Neutral antisite gallium on the iron sublattice (next to 4 Ga and 8 Ni) in Fe3Ni4Ga (I4/mmm) (32-atom cell) was studied in PBEsol, where its electronic DOS in a window of about ±0.4 eV centered on the Fermi energy equals 0.812 states/eV per atom, its spin polarization near the Fermi level equals -36.63 %, its total spin magnetic moment of the cell equals 33.8 μ_B and its largest single-site spin moment (m_max) equals 2.543 μ_B.
L21 ScPd2Ga was studied in PBEsol, where its electronic DOS in a window of about ±0.4 eV centered on the Fermi energy equals 0.510 states/eV per atom.
Within HISS, an indium atom occupying a tungsten lattice site (6-fold site) in a sheet of WSTe (1 in 12) is found to have a total spin magnetic moment of the cell of 1 μ_B and a largest single-site spin moment (m_max) of 0.402 μ_B.
Within PBEsol, the neutral hydrogen interstitial in MgHgTe2 (P-4m2) (32-atom cell, from the pure elements) (remark: doubtful) is found to have an E_f of 1.15 eV.
The (100) surface of RuPS (P21/c) (5.3 Å film) was studied in HSE06, where its electron affinity equals 4.76 eV.
Within r²SCAN, a neutral Sn vacancy in Ti2Ni2Sn (P42/mnm) (40-atom cell) is found to have a mean radial displacement of the defect's first coordination shell (positive outward) of -0.028 Å and a maximum atomic displacement in the host lattice of 0.066 Å.
The (11-20) facet of CdS (R3m) (10.3 Å film) was studied in HSE06, where its specific surface energy equals 0.38 J/m2.
Within HSEsol, Pb3SnS4 (P21/m) is found to have a calculated energy band gap of 1.13 eV.
A neutral fluorine-site vacancy (site 3 of 3) in KFeAgF6 (C2) (27-atom cell) was studied in r²SCAN (remark: doubtful: the cells may be in different spin or electronic states, so their differences needn't come from the stated change), where its total spin magnetic moment of the cell equals 15 μ_B.
Zr2Ir2FeCo (C2/m) was studied in PBEsol, where its electronic DOS in a window of about ±0.4 eV centered on the Fermi energy equals 1.048 states/eV per atom, its spin polarization near the Fermi level equals -7.92 %, its largest single-site spin moment (m_max) equals 1.912 μ_B and its enthalpy of mixing ΔH_mix from the Imma end members ZrIrCo and ZrIrFe equals -4.139 meV atom⁻¹.
A neutral antimony-site vacancy (4-fold site) in CaNiSb2 (P4/nmm) (32-atom cell, from the pure elements) was studied in HSE06 (remark: doubtful: it includes the strain energy of another functional's geometry), where its E_f equals 2.80 eV.
Measurements on ZnSe (F-43m) find a band gap of 2.7 eV (bulk). ZnSe (P42/mnm) was studied in HSE06, where its calculated width of the largest electronic gap close to E_F equals 2.551 eV and its calculated electronic gap between occupied and empty levels equals 2.551 eV.
Ni4Au3 (I4/mmm) was studied in r2SCAN+rVV10, where its electronic DOS in a window of about ±0.2 eV centered on the Fermi energy equals 0.781 states/eV per atom, its spin polarization near the Fermi level equals -59.87 % and its largest single-site spin moment (m_max) equals 0.752 μ_B.
A two-dimensional (2D) nanosheet of V2MoS6 (C2/m) (2 layers) was studied in HSE06+D3(BJ) (remark: doubtful), where its electronic DOS in a window of about ±0.2 eV centered on the Fermi energy equals 0.209 states/eV per atom.
Within HSE06, SmPt2Ge2 (P4/nmm) is found to have an electronic DOS in a window of about ±0.2 eV centered on the Fermi energy of 0.624 states/eV per atom, a spin polarization near the Fermi level of 48.01 % and a largest single-site spin moment (m_max) of 5.592 μ_B.
Within r²SCAN, Te substituting for Bi in Sr3Bi2 (R-3) (16.7% Te) is found to have a calculated electronic gap between occupied and empty levels of 0.041 eV.
Within LDA, Ge substituting for In (site 3 of 3) in In3GaAs4 (P-4m2) (1 in 12) (remark: doubtful: it includes the strain energy of another functional's geometry) is found to have a substitutional energy of 0.85 eV.
The (11-20) surface of CaLa2Ir (R-3m) (4.1 Å film) was studied in optB88-vdW, where its electronic DOS in a window of about ±0.2 eV centered on the Fermi energy equals 1.171 states/eV per atom.
Within PBEsol, NaFeH3 (P63/mmc) is found to have a magnetic moment of 0.35 μ_B/atom.
The (001) surface of InNbO4 (C2/m) (13.3 Å film) was studied in r²SCAN, where its IP equals 8.55 eV.
The (101) facet of Mg3Au2In (P4/mmm) (9.4 Å film) was studied in r²SCAN, where its calculated energy band gap equals 0.00 eV.
Within LDA, the (100) facet of SrHF (P4/nmm) (14.3 Å film) is found to have an electron affinity of 1.42 eV.
Within r²SCAN, RbKN4 (C2/m) is found to have a unit-cell parameter a of 7.738 Å, a b-axis lattice constant of 4.496 Å, a lattice parameter c of 7.757 Å, a theoretical density of 2.558 g/cc, a mean nearest-neighbor separation of 1.703 Å and a β angle of the conventional unit cell of 119.7 deg.
TiV5CrMo (Immm) was studied in HSE06, where its electronic DOS in a window of about ±0.4 eV centered on the Fermi energy equals 1.115 states/eV per atom and its enthalpy of mixing ΔH_mix from the I4/mmm end members TiV5Mo2 and TiV5Cr2 equals 11.98 meV atom⁻¹.
Within r²SCAN, Ta2Ti2Cu3 (P3m1) is found to have an enthalpy of formation of -0.02 eV atom⁻¹.
Within LDA, MnFe4 (Fmmm) is found to have an electronic DOS in a window of about ±0.2 eV centered on the Fermi energy of 1.082 states/eV per atom, a spin polarization near the Fermi level of 40.38 % and a largest single-site spin moment (m_max) of 2.161 μ_B.
Within PBEsol, V3Mo2Sn (Cmmm) is found to have an electronic DOS in a window of about ±0.4 eV centered on the Fermi energy of 0.914 states/eV per atom and an enthalpy of mixing ΔH_mix from the Cmmm end members Mo5Sn and V5Sn of -102.4 meV atom⁻¹.
CoCu3 (C2/m) was studied in PBEsol+DMFT, where its maximum PM-phase persistent d-shell moment equals 1.106 μ_B, its instantaneous d-shell moment (maximum over sites) equals 1.647 μ_B and its QP mass enhancement equals 2.984.
An iron atom occupying an iridium lattice site (site 2 of 2) in RuIr3 (I4/mmm) (1 in 24) was studied in HSE03 (remark: doubtful), where its total spin magnetic moment of the cell equals 3.425 μ_B.
TiVMn2S8 (P-1) was studied in vdW-DF-cx, where its electronic DOS in a window of about ±0.4 eV centered on the Fermi energy equals 0.510 states/eV per atom, its spin polarization near the Fermi level equals 10.04 % and its largest single-site spin moment (m_max) equals 2.733 μ_B.
Within r²SCAN, the (100) surface of Cs2MoOCl5 (I4mm) (14.3 Å film) is found to have a largest single-site spin moment (m_max) of 0.481 μ_B.
The (100) facet of TiW4 (I4/m) (10.6 Å film) was studied in EAM (force field), where its specific surface energy equals 2.42 J/m2.